Calculated properties

With HSE, we obtain for Cd6S2SeTe3 [Cm, no. 8] (remark: doubtful: it includes the strain energy of another functional's geometry) an energy of mixing from Cd3STe2 and Cd3SSe2 in the P3m1 structure of 4.737 meV/atom.